4H-SiC, phosphorus–phosphorus defect pair (P<sub>C</sub>–P<sub>Si</sub>), on a hexagonal C lattice site and a quasi-cubic Si lattice site, total spin moment 1 μB in the +1 charge state and 0 μB in the 0 charge state by HISS + one-dimensional multiphonon theory with HSE06 coupling (remark: one charge is never the lowest (negative U); from an extrapolated curve; depends on where the coupling is taken; such values missed their lab check badly, and real capture can be far faster) => hole trapping cross-section at 300 K, direct multiphonon mechanism, trap charge 0 before capture 2.3e-24 cm²
wurtzite GaN (space group P63mc), Al on Ga's site next to a vacancy of N, net spin 0 μB at charge +3 and 1 μB at charge +2 by DD-r²SCAN + one-dimensional multiphonon theory with HSE06 coupling (remark: one charge is never the lowest (negative U); the pair isn't bound at some charges; other routes probably dominate; the repulsion is overstated; depends on where the coupling is taken; such values missed their lab check badly, and real capture can be far faster) => hole trapping cross-section at 300 K, direct multiphonon mechanism, trap charge +2 before capture 2.2e-21 cm²
monoclinic Ga<sub>2</sub>O<sub>3</sub>, zirconium–vacancy defect pair (Zr<sub>Ga</sub>–V<sub>Ga</sub>), Ga sites: CN = 4 to O, d<sub>avg</sub> = 1.84 Å, and CN = 4 to O, d<sub>avg</sub> = 1.84 Å, M = 2 μB (q = 0), 1 μB (q = -1) by DD-r²SCAN + one-dimensional multiphonon theory with HSE06 coupling (remark: it has rearranged away from the named sites; one charge is never the lowest (negative U); the host also self-traps holes; from an extrapolated curve; other routes probably dominate; such values missed their lab check badly, and real capture can be far faster) => hole trapping cross-section at 300 K, direct multiphonon mechanism, trap charge -1 before capture 1e-17 cm²